{"compound": "C10H14B2Cl4MnN2O4", "space_group": "P-1", "method": "r2SCAN+rVV10", "electron density-of-states effective mass [mₑ]": 3.3, "NC (300 K) [cm⁻³]": 1.5e+20, "E(next same-spin CB) − E(lowest CB) [eV]": 0.00, "DOS effective mass m*_DOS (holes) [mₑ]": 9.5, "Nv at 300 K [cm⁻³]": 7.4e+20, "VB1–VB2 splitting in the spin channel of the VBM [eV]": 0.02}
{"compound": "CsLiThSe3", "space_group": "Cmcm", "method": "r2SCAN+rVV10", "electron density-of-states effective mass [mₑ]": 1.3, "NC (300 K) [cm⁻³]": 3.7e+19, "energy difference between the first and second conduction bands [eV]": 0.15, "hole effective mass mp* [mₑ]": 1.7, "DOS effective mass m*_DOS (holes) [mₑ]": 2.6, "Nv at 300 K [cm⁻³]": 1e+20}
{"compound": "NaCaB5O9", "space_group": "P2_1/c", "method": "DFT-r2SCAN", "electron density-of-states effective mass [mₑ]": 0.67, "NC (300 K) [cm⁻³]": 1.4e+19, "energy difference between the first and second conduction bands [eV]": 0.46, "hole effective mass mp* [mₑ]": 9.6, "DOS effective mass m*_DOS (holes) [mₑ]": 9.5, "Nv at 300 K [cm⁻³]": 7.4e+20}
{"compound": "cubic antiperovskite Ba3AsN", "method": "r2SCAN+rVV10", "electron density-of-states effective mass [mₑ]": 0.53, "NC (300 K) [cm⁻³]": 9.6e+18, "energy difference between the first and second conduction bands [eV]": 0.00, "hole effective mass mp* [mₑ]": 0.57, "DOS effective mass m*_DOS (holes) [mₑ]": 1.3, "Nv at 300 K [cm⁻³]": 3.6e+19}